Simulation summary

Within r²SCAN, Ti4O3N in Pm-3m is found to have a least plasma energy over polarisations of 6.51 eV, a ratio of the second-greatest to the greatest of the three principal plasma energies of 1, a share of sunlight that a flat surface absorbs of 17 %, a transmittance of daylight through a film 10 nm thick of 40 %, a plasmonic quality −ε1/ε2 at 633 nm of 1.93 and a reflectance at 633 nm of 82 %.

tetragonal tungsten silicide was studied in r²SCAN, where its least plasma energy over polarisations equals 2.62 eV, its ratio of the second-greatest to the greatest of the three principal plasma energies equals 0.89, its share of sunlight that a flat surface absorbs equals 57 %, its transmittance of daylight through a film 200 nm thick equals 1 %, its plasmonic quality −ε1/ε2 at 555 nm equals 0.00 and its reflectance at 555 nm equals 46 %.